## ordered BiSbSe1.5Te1.5 in C2/m, neutral selenium interstitial (Se_{i}), calculated in a cell of 30 atoms
r²SCAN+D3(BJ) results
maximum host-atom displacement: 0.874 Å

## Ga9NAs8 in P31m, neutral arsenic-on-gallium antisite (As_{Ga}) (site 1 of 4), calculated in a cell of 36 atoms
DFT-r2SCAN results
maximum host-atom displacement: 0.560 Å